According to HSE, β-aluminum titanate has a κph,b (300 K, HSE06 BTE) of 12.59 W m⁻¹ K⁻¹, a κL,c (300 K, BTE, HSE06) of 11.34 W m⁻¹ K⁻¹, a phonon MFP at 50% of cumulative κL at room temperature from the HSE06 Boltzmann transport equation of 99.4 nm, a directionally averaged lattice thermal conductivity κL of the isotopically pure crystal at room temperature from the HSE06 phonon BTE of 11.46 W m⁻¹ K⁻¹, a proportion of heat-carrying phonon scattering due to 4-phonon interactions at room temperature (Peierls-Boltzmann equation, HSE06 hybrid functional) of 10.0 % and a κL along the highest-κL direction (BTE, HSE06, 300 K) of 12.59 W m⁻¹ K⁻¹. When it is measured, the thermal conductivity is 2 W/(m K) (orthorhombic, ceramic, 293 K).